DFT results

Calculations on tetragonal Zn<sub>2</sub>GeSe<sub>4</sub> [I-42m] with PW91 yield a calculated energy gap of 1.45 eV.

With rev-vdW-DF2, we obtain for an isolated sheet of MoTe<sub>2</sub> an electron affinity (EA) of 3.96 eV.

With Stillinger-Weber (force field), we obtain for tetragonal ordered CdS<sub>0.5</sub>Te<sub>0.25</sub>Se<sub>0.25</sub> [P-4m2] ((2,2) superlattice) an average volume per atom of 27.6 Å³ per atom.

With SevenNet-0 (machine-learned potential), we obtain for monoclinic Fe<sub>2</sub>CuPtNi<sub>4</sub> [P2/m] ((1,1) superlattice) a modulus of rigidity (Hill average) of 70.80 GPa, a Young's modulus (Voigt–Reuss–Hill average) of 190.3 GPa, a ν<sub>VRH</sub> of 0.344, a polycrystalline longitudinal elastic wave velocity v<sub>l</sub> of 5.297 km/s, a v<sub>t</sub> (polycrystal) of 2.582 km/s and a Debye temperature from elastic constants of 379.1 K.

With DFT-PBEsol, we obtain for trigonal ordered Hf<sub>0.5</sub>Zr<sub>0.5</sub>CrCN [P3m1] ((1,1) superlattice) (remark: not the ground state) an average volume per atom of 10.6 Å³ per atom.

With DFT (LDA), we obtain for an isolated sheet of BiSbSe<sub>2</sub>Te (bilayer, 180° twist, Se on top of Se) a calculated energy gap of 0.62 eV.

Calculations on monoclinic Co<sub>2</sub>NiPdGeSi<sub>3</sub> [Pm] ((1,1) superlattice) with PW91 yield a density of electronic states g(E) within roughly 0.4 eV on either side of the Fermi level of 0.332 states/eV per atom.

With MS2, we obtain for rhombohedral ordered NaTa<sub>0.5</sub>Nb<sub>0.5</sub>O<sub>3</sub> [R3] an average electron effective mass of 0.73 m₀.

Calculations on trigonal Co<sub>3</sub>Ni<sub>3</sub>N<sub>2</sub> [P321] ((1,1) superlattice) with DFT-PBEsol yield a net spin moment of 0.22 Bohr magnetons per atom.

With PBE0@PBE, we obtain for an isolated sheet of HfSe<sub>2</sub> (two stacked monolayers, same orientation, selenium above deeper-lying selenium) an electron affinity (EA) of 4.40 eV.

With PET-OMat-S (machine-learned potential), we obtain for orthorhombic SrGaSi [Pmna] ((2,2) superlattice) a modulus of rigidity (Hill average) of 29.33 GPa, a Young's modulus (Voigt–Reuss–Hill average) of 72.99 GPa, a ν<sub>VRH</sub> of 0.244, a polycrystalline longitudinal elastic wave velocity v<sub>l</sub> of 4.515 km/s, a v<sub>t</sub> (polycrystal) of 2.627 km/s and a Debye temperature from elastic constants of 300.2 K.

Calculations on an isolated sheet of VS<sub>2</sub> (2L, θ = 180°, S atop V) with DFT-PBEsol yield a net spin moment of 0.20 Bohr magnetons per atom.

With DFT (LDA), we obtain for a sheet of NbSe2 (two layers, turned 180°, Se over a hollow) a work function of 5.84 eV.

Calculations on orthorhombic ordered Rb<sub>0.5</sub>K<sub>0.5</sub>NbO<sub>3</sub> [Pma2] ((2,2) superlattice) with BLYP (remark: doubtful) yield an average electron effective mass of 0.51 m₀.

Calculations on orthorhombic InAl<sub>2</sub>N<sub>3</sub> [Imm2] with r2SCAN+rVV10 yield an average electron effective mass of 0.24 m₀.

Calculations on monoclinic InGaNAs [Pm] ((1,1) superlattice) with MACE-MPA-0 (machine-learned potential) yield a bulk modulus B<sub>0</sub> of 71 GPa.

With DFT-PBEsol, we obtain for trigonal ordered Cs<sub>0.5</sub>K<sub>0.5</sub>SnP [P3m1] ((1,1) superlattice) an E<sub>f</sub> of -0.36 eV per atom.

Calculations on an isolated sheet of InS with PBE0@PBE yield a calculated lowest direct band-gap energy E<sub>dir</sub> of 3.446 eV.

With PET-OMat-S (machine-learned potential), we obtain for tetragonal Mg<sub>3</sub>Zn<sub>3</sub>S<sub>2</sub>Se<sub>4</sub> [P-4m2] ((1,1) superlattice) a bulk modulus B<sub>0</sub> of 53 GPa.

With r2SCAN+rVV10, we obtain for orthorhombic ZrTi<sub>2</sub>VSi<sub>2</sub>Ge<sub>2</sub> [Pmm2] ((1,1) superlattice) (remark: doubtful: it includes the strain energy of another functional's geometry) an E<sub>f</sub> of -0.43 eV per atom.

With rev-vdW-DF2, we obtain for an isolated sheet of CoTe<sub>2</sub> (parallel-stacked bilayer, Te on top of Co) a work function of 5.07 eV.

Calculations on orthorhombic In<sub>2</sub>PBr [Pmn2<sub>1</sub>] with PBE+D3 (remark: doubtful: it includes the strain energy of another functional's geometry) yield an E<sub>f</sub> of -0.32 eV per atom.

With DFT-PBE, we obtain for monoclinic ordered In<sub>0.25</sub>Ga<sub>0.5</sub>Al<sub>0.25</sub>P [Pm] an average electron effective mass of 0.15 m₀.

Calculations on cubic perovskite CsCdF3 [Pm-3m] with DFT-PBEsol yield an average volume per atom of 17.9 Å³ per atom.

With DFT (r2SCAN), we obtain for CaIn2 [Fd-3m] a theoretical density of 5.542 g/cm^3, a mean nearest-neighbor separation of 3.233 Å, a lattice parameter a of 8.647 Å and a mean interatomic distance between indium and its 6 nearest neighbouring atoms of 3.057 Å.

Calculations on orthorhombic ZrGeSi [Fdd2] with MS2 (remark: doubtful: it includes the strain energy of another functional's geometry) yield an E<sub>f</sub> of -0.54 eV per atom.

With PBE+D3(BJ), we obtain for a sheet of In2SeS (two layers, turned 180°, Se over S) (remark: doubtful) an electron affinity (EA) of 4.85 eV.

Calculations on trigonal ordered Mo<sub>0.5</sub>W<sub>0.5</sub>SiC<sub>2</sub> [P3m1] ((1,1) superlattice) with DFT (LDA) yield an E<sub>f</sub> of 0.29 eV per atom.

With DFT-PBEsol, we obtain for monoclinic Fe<sub>2</sub>PdPtNi<sub>4</sub> [Pm] ((2,2) superlattice) a theoretical density of 11.34 g/cm^3, a mean nearest-neighbor separation of 2.499 Å, a lattice parameter a of 7.224 Å, a lattice constant b of 3.604 Å, a c-axis lattice parameter of 7.286 Å and a conventional unit cell angle β of 90.01 deg.

Calculations on an isolated sheet of WSeTe (bilayer, 180° twist, Te above a hollow site) with PBE+D3(BJ) (remark: doubtful) yield an electron affinity (EA) of 4.34 eV.

Calculations on trigonal HfTiNbN<sub>3</sub> [P3m1] with r2SCAN+rVV10 yield an average volume per atom of 10.7 Å³ per atom.

With PBE0, we obtain for tetragonal Ba<sub>2</sub>F<sub>2</sub>IBr [P4mm] ((1,1) superlattice) a calculated energy gap of 5.97 eV.